First-principles data

r2SCAN meta-GGA predicts that Hf2Zr8ZnSb5 (I422) has a magnetic moment of 0.00 μB/atom.
r2SCAN+rVV10 predicts that the (1 3 0) face of Nb3Ga (P42/n) has a vacuum work function of 4.14 eV.
r2SCAN meta-GGA predicts that stannite-type Cu2ZnSiTe4 has a calculated Eg of 0.49 eV. Experimentally, it has a band gap of 1.47 eV (stannite, 300 K, direct).
r2SCAN meta-GGA gives the (111) surface of Er3Cu3Sb4 (I-43d) (remark: may be polar) a surface energy per unit area of 1.17 J m⁻².